Computed values

Crystal; Space group; Case; Functional; Remark; Result
AlN; -; free-standing 2D crystal; PBEsol; -; CBM depth below vacuum 2.49 eV
ordered Cd0.25Zn0.75O; #8; (001) plane strained biaxially by +1.5%; PBE; -; average volume per atom 13.6 Å3/atom
YTiCo11; Imm2; -; PBE; -; maximum local spin moment 1.640 Bohr magnetons
CdHgSTe; P3m1; +1% uniaxial strain along [0001], other dimensions held; SevenNet-0+D3(BJ) (machine-learned potential); without LO-TO splitting; maximum zone-center phonon frequency (no LO-TO splitting) 243 cm-1
ordered Si1.5Ge0.5C; #156; P = 15 GPa; MACE-MPA-0 (machine-learned potential); -; average volume per atom 12.1 Å3/atom
In4MgO8Zn; #216; -; vdW-DF-cx; -; calculated band-gap energy 1.44 eV
Sn3S2Se4; Cm; -; PBE+D3(BJ); -; E_f -0.41 eV atom⁻¹
BiGaSe2Te; #160; -; PET-MAD-S 1.6+D3(BJ) (machine-learned potential); -; E_f -0.37 eV atom⁻¹
K2SnGeCl6; Pm; -; r2SCAN; -; E_f -1.53 eV atom⁻¹
Ba2HfO6Pb; #123; (001) plane strained biaxially by +1.5%; PET-OMAD-S (machine-learned potential); -; "E(ε) − E(0) 6.017 meV/atom; average in-plane normal stress (+ tensile, − compressive) 4.156 GPa"
GeO6Si2; #21; (001) plane strained biaxially by +1.5%; rigid-ion Morse (force field); -; "E(ε) − E(0) 2.697 meV/atom; average in-plane normal stress (+ tensile, − compressive) 1.924 GPa"
Al6NbTi; #12; P = 8 GPa; LAK; -; N(E) within ~0.2 eV of EF 0.285 states/eV per atom
1T-HfSe2; -; -; PBE+D3(BJ); -; bulk modulus 37 GPa
Ba2H3NO6; P-62m; +3.6% biaxial strain in the (0001) plane, other dimensions held; GLLB-SC; -; calculated band-gap energy 4.87 eV
ThFe2; Fd-3m; no spin; r2SCAN; -; N(E) within ~0.2 eV of EF 1.651 states/eV per atom
BrCl2Li3; #187; -; MS2; -; average volume per atom 18.1 Å3/atom